Q: What does r2SCAN give for tetragonal Ru2NiGa intermetallic (P4/mmm)?
A: The mean atomic volume is 12.8 Å³ per atom.

Q: What does HSE06 give for tetragonal silver yttrium gallium selenide (Ag2YGaSe4) (I-4)?
A: The lowest ω_opt(Γ) (< 0 if imaginary) is 27.74 cm^-1.

Task: estimate the HSE03 result for Ir2Cu2Ni (R-3m) (on the lattice of Ir2Cu2Pd).
Answer: average DOS within approximately ±0.2 eV of the Fermi level 0.539 states/eV per atom, electron spin polarization in an energy window around EF -0.81 % and maximum local spin moment 1.155 μ_B

Task: estimate the HSE06 result for Heusler Co2MnSb (at 1.5 GPa).
Answer: computed VBM–CBM gap 0.00 eV